DFT results

Crystal; Symmetry; Theory; Heat of formation [eV/atom]
SnZn₄S₅; I-4m2; PBE; -0.64